According to DFT (PBE), ordered Al0.5Ga0.5Bi (P3m1, No. 156) has a computed bandgap of 0.00 eV.

According to CHGNet 0.3.0 (machine-learned potential), SiWO5 (Pm, No. 6) has a lowest zone-center optical phonon frequency (negative if imaginary) of 120.7 1/cm.